Computed values

Crystal & Space group & System & observed & Functional & Remark & Result \\
\hline
orthorhombic HfTiN & Pmn21, No. 31 & - & - & MACE-MPA-0 (machine-learned potential) & - & Hill-averaged shear modulus G_H 95.80 GPa; Hill-averaged Young's modulus 246.3 GPa; Poisson's ratio from the Hill-averaged bulk and shear moduli 0.285; isotropic aggregate V_P 5.781 km s⁻¹; polycrystalline transverse sound velocity 3.168 km s⁻¹; Debye temperature from elastic constants 437.0 K \\
orthorhombic boron nitride (BN) & Fmm2, No. 42 & atomically thin sheet, N = 2 layers & BN (hexagonal, P63/mmc): band gap = 5.9 eV (monolayer, 298 K, approximate value) & LDA & - & calculated band gap E_g 3.9 eV \\
O1-CoO2 & P-3m1 & - & - & LDA & - & magnetic moment 0.2 μB per atom \\
(11-20) trigonal Si2CGe surface & P3m1, No. 156 & thickness t = 6.9 Å & - & PET-OMAD-S (machine-learned potential) & - & surface energy 0.6 J m-2 \\
orthorhombic copper dialuminide (CuAl2) & Cmmm, No. 65 & (010) face, thickness t = 11.6 Å & - & LDA & doubtful: it includes the strain energy of another functional's geometry & surface energy 1.3 J m-2 \\
monoclinic SnPtSe4 & C2/c, No. 15 & - & - & PBE & doubtful: it includes the strain energy of another functional's geometry & heat of formation -0.4 eV atom⁻¹ \\
vacancy-ordered double perovskite rubidium hexabromostannate(IV) & - & (111) face, thickness t = 12.7 Å & - & PBEsol & - & EA 4.9 eV \\
lacunar spinel GaTa4Se8 & - & neutral point defect Ta_i, vs. pure elements, 26 atoms/cell & - & r2SCAN & doubtful: it includes the strain energy of another functional's geometry & defect formation enthalpy ΔH_f 2.6 eV \\
Y2Sc2AlIn3N8 & P2 & - & - & PBE & - & density ρ 6.166 g/cm³; average distance from each atom to its closest neighbor 2.231 Å; lattice parameter a 5.662 Å; cell length b 6.639 Å; lattice parameter c 5.682 Å; conventional unit-cell parameter β 108.7 deg \\
Li2HfO3 & C2/m & (100) surface, 18.7 Å film & - & LDA & - & valence band maximum below the vacuum level 6.3 eV \\
hcp Li & P63/mmc & (0001) surface, 15.0 Å film & bulk Li (bcc, Im-3m): band gap = 0 eV (a metal, no gap) & r2SCAN & - & calculated band gap E_g 0.0 eV \\
(110) monoclinic Pb5S4Te surface & C2/m, No. 12 & thickness t = 8.2 Å & - & PBE0@PBE & - & valence band maximum below the vacuum level 5.4 eV \\
In2TeSe & P63mc & sheet, 1 layer & - & MACE-MPA-0+D3(BJ) (machine-learned potential) & - & heat of formation -0.3 eV atom⁻¹ \\
monoclinic Ge2BiSb3Te5Se3 & Cm, No. 8 & - & - & PET-OMat-S (machine-learned potential) & - & cell volume per atom 33 Å3/atom \\
(110) tetragonal TiTaC2 surface & P4/mmm, No. 123 & thickness t = 11.0 Å & - & PBE & - & calculated band gap E_g 0.0 eV \\
hexagonal TaWS4 & P-6m2, No. 187 & point defect Sb_Ta, substitution level 1/4 & - & r2SCAN+rVV10 & doubtful & near-Fermi-level density of states (DOS, window half-width ≈ 0.4 eV) 0.192 states/eV per atom \\